Simulation summary

r2SCAN+rVV10 predicts that the reaction SiH4(g) → SiH3* + H* (dissociative adsorption; SiH3 goes to the As atom and H to the Ga atom) at two top atoms that face each other across a trough (bare Ga and bare As) on GaAs(110) clean surface (1.35 nm² surface cell) has a new Si-As bond length in the product of 2.36 angstrom and a new H-Ga bond length in the product of 1.56 angstrom.